Computed values

According to ωB97X-D3(BJ), the protolytic cleavage of a ligand from YCl3 by CH3CH(CH3)OH yielding Y(CH3CH(CH3)O)Cl2 and HCl in the gas phase has a distance between the newly bonded Y and O atoms in the first product of 1.98 Å, a MBO of the newly formed Y–O bond in product 1 of 0.97, a first product's Hirshfeld charge on yttrium of 0.89 e, a length of the newly formed H–Cl bond in the second product of 1.28 Å and a H-Cl Mayer BO (bond formed, product 2) of 0.99.